First-principles data

When a Si atom (bonded to 3 O at 1.62 to 1.63 Å; 0.0 Å from the defect's centre; 6.1 Å into the amorphous SiO2 from the interface) at a Si dangling bond (backed by three O) (charge 0; spin moment 1 μB; 6.1 Å into the amorphous SiO2 from the interface) in a stack of model of the nitrided Si(110)–SiO2 interface is calculated with HSE06 (remark: one small model of the interface), the intrinsic-atomic-orbital (IAO) charge of Si (ground state) is 1.38 e.